Calculations on a shorted capacitor of polar (Pca21) Hf0.5Zr0.5O2 (001) between W(110) electrodes (8 cation planes thick, ordered alloy, bcc W strained to fit the film, abrupt single-domain model, polarization counted from cubic fluorite, polarized from bottom to top, with one added O atom between cation planes 2 and 3 from the bottom, one per 79 Å², neutral cell, planes counted from the interface that the polarization points away from) with r2SCAN+rVV10 (remark: not checked against measurements; the added atom left the layer that it was put in) yield a density of states at the Fermi level in cation plane 1 of 0.078 per eV per cation, a density of states at the Fermi level in cation plane 2 of 0.0040 per eV per cation, a density of states at the Fermi level in cation plane 3 of 0.00020 per eV per cation, a density of states at the Fermi level in cation plane 4 of 2e-05 per eV per cation, a density of states at the Fermi level in cation plane 5 of 5.2e-05 per eV per cation and a density of states at the Fermi level in cation plane 6 of 0.00062 per eV per cation.